Calculated properties

* single interstitial Na atom in a-Y2O3, q = +1 e, averaged over the simulation cells: HSE06 on r2SCAN geometries (remark: not checked against measurements; a learned potential made the glass; a lower path may be missing) migration barrier over 10 Å from the lowest-energy site 3.31 eV
* Al interstitial in hydrogenated amorphous silicon carbonitride (a-SiCN:H, 21 at.% H), q = 0 e, averaged over the simulation cells: PBEsol on r2SCAN geometries (remark: not checked against measurements; the glass is a bond-switching model; the guest binds to a flaw of the glass in some cells) migration barrier over 10 Å from the lowest-energy site 4.28 eV